Simulation summary

Compound, Symmetry, System, Theory, Remark, Result, lab value
Cu₃NiPt₂, No. 141, "(001) slab, 11.0 Å film", optPBE-vdW, -, work function 5.45 eV, -
Nb₂O₈ScY, No. 3, -, PBEsol, -, volume 11.6 Å³/atom, -
BrCl₅PtTl₂, No. 107, "(100) slab, 10.4 Å film", HISS, -, theoretical band gap 3.34 eV, -
CuAl2-type iron distannide, -, -, PBEsol, not the ground state, density of states within about 0.4 eV of the Fermi level 0.629 states/eV per atom; spin polarisation near the Fermi level -31.13 %; largest spin moment on one atom 1.587 μB, "ordered moment 1.6 μB (tetragonal, for Fe, neutron diffraction)"
zinc indium selenide, -, two-dimensional (2D) nanosheet, r²SCAN+D3(BJ), doubtful, work function 6.54 eV, -
CoCr₃Nb₂, No. 166, "neutral V_Nb center, 24-atom cell", PBEsol, -, mean outward shift of the defect site's first shell of neighbours -0.039 Å; largest shift of a host atom 0.184 Å, -
ordered Cs₂As₀.₅P₂.₅, No. 8, -, rSCAN, doubtful: it includes the strain energy of another functional's geometry, energy of mixing from Cs2As3 and Cs2P3 in the Fmmm structure 9.456 meV/atom, -
Rh3PtGa2, P2/m, "neutral O interstitial, 24-atom cell", HSE06, -, density of states within about 0.4 eV of the Fermi level 0.467 states/eV per atom, -
NiCuAl2, Fm-3m, "Li substituting for Cu, 1 in 8", PBEsol, -, density of states within about 0.4 eV of the Fermi level 0.235 states/eV per atom, -
BiSe₄Tl₅, No. 12, -, HSE06, -, theoretical band gap 0.96 eV, -
Ca₄Ir, No. 141, -, HSE06, doubtful: it includes the strain energy of another functional's geometry, formation energy -0.23 eV/atom, -
ordered Mg₀.₄Cd₀.₆S₀.₆Se₀.₄, No. 44, "(100) slab, 6.2 Å film", MACE-MPA-0 (machine-learned potential), -, surface energy 0.41 J/m2, -
GePb₃Si₃Sn, No. 8, -, PET-OMAD-S (machine-learned potential), doubtful: the cell and its end members may not have kept one structure, energy of mixing from SnGeSi6 and SnGePb6 in the P-42m structure 160.2 meV/atom, -
Au₂SbTe, No. 166, "(11-20) slab, 8.1 Å film", HSE06, doubtful: it includes the strain energy of another functional's geometry, surface energy 0.42 J/m2, -
Al₂CaMgZn₂, No. 164, -, vdW-DF2, -, density of states within about 0.4 eV of the Fermi level 0.386 states/eV per atom, -
AlGe₂O₆Ta, No. 146, "two-dimensional (2D) nanosheet, 1 layer", r²SCAN+rVV10, -, ionization potential 6.19 eV, -
BaLa₂O₅Zn, No. 140, "Ca_Ba center, 1 in 4", r2SCAN, -, substitution energy 0.75 eV, -
CuGaRhTa, No. 216, "neutral V_Ta center, 32-atom cell, from the pure elements", LDA, doubtful: it includes the strain energy of another functional's geometry, formation energy 0.47 eV, -
Nb₂NiS₄, No. 2, -, GFN1-xTB (tight binding), -, volume 16.1 Å³/atom, -
AuCuNi3Sn2, Cm, -, PBEsol, -, formation energy -0.02 eV/atom, -
SrV3O7, Pmmn, "Ta substituting for V (9-fold site), 1 in 12", N12-SX, -, theoretical widest gap near the Fermi level 2.670 eV; theoretical gap between filled and empty levels 0.874 eV; net spin moment of the cell 12 μB; largest spin moment on one atom 1.058 μB, -
PdAs2O6, P-31m, "(11-20) surface, 7.3 Å film", r2SCAN, -, electron affinity 6.41 eV, -
Fe2Co3Pt4, C2/m, "Mn substituting for Fe, 25% Mn", PBEsol, -, lattice constant a 8.278 Å; lattice constant b 3.751 Å; lattice constant c 7.877 Å; mean distance from the doped site to its 12 nearest neighbours 2.648 Å; change in volume per atom 0.402 %, -
AlVO4, Pnc2, "S substituting for O (next to 2 Al and 1 V), 1 in 16", HSE06, -, theoretical widest gap near the Fermi level 2.585 eV; theoretical gap between filled and empty levels 2.585 eV, -
D019 Ti3In, P63/mmc, "Pb substituting for Ti, 1 in 18", r2SCAN, -, lattice constant a 5.962 Å; lattice constant c 4.805 Å; mean distance from the doped site to its 12 nearest neighbours 3.008 Å; change in volume per atom 1.927 %, -
CaGa₂Ni, No. 63, "(001) slab, 13.8 Å film", PBEsol, -, work function 4.14 eV, -
C54 titanium digermanide, No. 70, "(010) slab, 10.7 Å film", LDA, -, work function 4.65 eV, -
ilmenite-type CuVO3, R-3, -, RPA@r²SCAN, -, formation energy -1.81 eV/atom, -
MnRh₄Ti₅, No. 123, -, HSE06, doubtful: it includes the strain energy of another functional's geometry, formation energy -0.70 eV/atom, -
MnNi4Si6, I-42m, -, r2SCAN, -, density 5.187 g/cm³; mean distance to the nearest neighbour 2.262 Å; lattice constant a 5.989 Å; lattice constant c 8.180 Å; mean distance from Si to its 4 nearest neighbours 2.300 Å, -
Mg8Bi, I4/mmm, "(100) surface, 19.4 Å film", PBEsol, doubtful, density of states within about 0.2 eV of the Fermi level 0.397 states/eV per atom, -
CSnV₂ MAX phase, -, "(11-20) slab, 4.6 Å film", PET-MAD-S 1.6 (machine-learned potential), -, surface energy 2.21 J/m2, -